Computed values

formula & symmetry & system & theory & result \\
\hline
InSn & C2/m & (010) surface, 9.9 Å film & PBEsol & surface energy γ 0.47 J m-2 \\
monoclinic BiSb$_{3}$Se$_{3}$Te$_{3}$ & Cm, No. 8 & phosphorus on the selenium site (next to 3 Bi and 3 Sb), 1 out of 9 & PBE+D3(BJ) & cell length a 7.184 Å; b 4.162 Å; unit-cell edge length c 19.40 Å; average distance from the dopant site to its 6 nearest neighbors 2.897 Å; lattice volume change on a per-atom basis -1.563 % \\